Q: What does r²SCAN+rVV10 give for initially clean a-HfO₂ after O → 2 Cl exchange at 5.0 O sites per nm² (1.20 nm² supercell) (remark: a rebuilt layer, which a real surface needn't reach; one patch of a glass that a learned potential made)?
A: The number of back bonds broken in the simulation cell is 4.